Computed values

When the aqueous reaction with reactants Si(NH$_{2}$)(NHSiH$_{3}$)$_{3}$ and H$_{2}$O$_{2}$ and products NH$_{3}$ and Si(OOH)(NHSiH$_{3}$)$_{3}$ (1 mol dm⁻³ in pure water, undissociated forms, no explicit solvent) is calculated with PBE0-D3(BJ)/SMD//B3LYP-D4 (remark: checked against only a few measurements), the ΔG at 25 °C is -29.2 kJ mol⁻¹. We ran ωB97M-V/C-PCM//B3LYP-D4 on the aqueous reaction H2O2 + Ge(OH)3(SGeH3) → Ge(OH)3(OOH) + SH(GeH3) (undissociated molecules at 1 mol/L in pure water, no explicit solvent) (remark: checked against only a few measurements) and found that its ΔG at 25 °C is 18.7 kJ mol⁻¹. We ran r²SCAN-D4/SMD//B3LYP-D4 on the aqueous reaction with reactants HCl and Ge(OH)$_{3}$(SGeH$_{3}$) and products GeCl(OH)$_{3}$ and SH(GeH$_{3}$) (1 mol dm⁻³ in pure water, undissociated forms, no explicit solvent) (remark: checked against only a few measurements) and found that its ΔG at 25 °C is -24.9 kJ mol⁻¹. We ran r²SCAN-D4/SMD//B3LYP-D4 on the aqueous reaction with reactants H$_{2}$O and SiH(OH)$_{2}$(SiH$_{3}$) and products Si(OH)$_{3}$(SiH$_{3}$) and H$_{2}$ (1 mol dm⁻³ in pure water, undissociated forms, no explicit solvent) (remark: checked against only a few measurements) and found that its ΔG at 25 °C is -98.3 kJ mol⁻¹.